DFT-HSE06 predicts that YSc2ZnN (space group P4/mmm) has an energy of formation of -0.99 eV per atom.